{"compound": "Pb2Ge3C", "space_group": "P3m1", "method": "HSE06 hybrid DFT", "volume [Å³ per atom]": 24.2}
{"compound": "zirconium aluminum gallium oxide (Zr12AlGaO2)", "space_group": "R-3", "system": "+1.5% biaxial strain in the (0001) plane", "method": "r2SCAN meta-GGA", "lattice constant a [Å]": 8.603, "lattice constant c [Å]": 15.08, "density [g/cm³]": 6.305, "mean distance to the nearest neighbour [Å]": 2.386, "shortest distance from O to its first shell of neighbours [Å]": 2.283, "longest distance from O to its first shell of neighbours [Å]": 2.286}